[optPBE-vdW] ordered ReSe0.75Te1.25 in Cm, no. 8: density of states within about 0.4 eV of the Fermi level = 0.350 states/eV per atom
[r2SCAN-L] MoSnS4 in Pmmn, no. 59: density of states within about 0.4 eV of the Fermi level = 0.416 states/eV per atom
[rVV10] Pt2NiPdTe8 in P-1, no. 2: density of states within about 0.4 eV of the Fermi level = 0.493 states/eV per atom, shear modulus (Hill average) = 26.12 GPa, Young's modulus (Hill average) = 67.46 GPa, Poisson's ratio (Hill average) = 0.291
[DFT (LDA)] Co2PtAl4 in C2/m, no. 12, R-3m order with 100% unlike pairs: density of states within about 0.4 eV of the Fermi level = 0.407 states/eV per atom